First-principles data

| Compound | Case | Functional | Remark | Initial-state O 1s binding energy relative to the average for oxygen in the defect-free film [eV] | Initial-state O 1s core-level binding energy shift relative to the same atom in the defect-free structure [eV] |
|---|---|---|---|---|---|
| amorphous InGaZnO4 | O atom (bonded to 1 In, 2 Ga and 1 Zn; to 1 In and 2 Ga without the defect; 3.48 Å from the defect) at an O vacancy holding two H (charge +2; as one H on metal and a hydroxyl; the missing O was bonded to 1 In and 2 Ga; nearest metals Ga at 1.9 Å, Ga at 2.1 Å, In at 2.3 Å, Zn at 2.9 Å and Zn at 3.1 Å) | r2SCAN | not checked against measurements; a learned potential made the glass; includes a lasting rearrangement of the glass; without the cell's charged background, about 0.2 eV higher per unit of positive charge; with the core hole its sign may differ | 0.12 | -0.42 |